Computed values

- hydrogen-passivated Si(100)-2×1 surface with one hydrogen atom on each dimer atom, etch step (*O)2(*SiH)SiH + H2O2(g) → (*O)(*SiH)SiH(OH) + *OOH (H2O2 breaking the Si-O back bond; O inserted in two of its back bonds), 1.18 nm² cell: r2SCAN+rVV10 zero-point term in the energy of reaction, referenced to the separated reactants 0.04 eV
- rebonded SB step model of otherwise clean Si(001)-(2 × 1), reaction Br* + H* → HBr(g) (recombinative desorption) at two neighbouring rebonded atoms at a step's foot (Ge-Br and Ge-H), 4.73 nm² cell: r2SCAN+rVV10 (remark: a structure isn't fully relaxed; the steps were kept buckled, though a level form with spins is lower in some methods) ZPE(separated products) − ZPE(initial state) -0.08 eV